Calculated properties

crystal; symmetry; case; observed; functional; result
InGaCuO4; R3m; +2% uniaxial strain along [0001]; -; DFT (PBEsol); "density of states within about 0.2 eV of the Fermi level 0.388 states/eV per atom; spin polarisation near the Fermi level -79.76 %; largest spin moment on one atom 0.607 μB; energy relative to the unstrained cell 1.743 meV/atom; uniaxial stress, positive in tension 2.118 GPa"
rock-salt ZrC; Fm-3m; -; shear modulus = 166 GPa (isotropic average), Young's modulus = 400 GPa (B1), C11 = 470 GPa (rock salt (B1)), C12 = 100 GPa (rock salt (B1)); DFT (PBE); "density of states within about 0.2 eV of the Fermi level 0.154 states/eV per atom; mean Fermi velocity 5.626 10⁵ m/s; shear modulus (Hill average) 161.9 GPa; Young's modulus (Hill average) 391.5 GPa; elastic constant C11 459.8 GPa; elastic constant C12 106.3 GPa"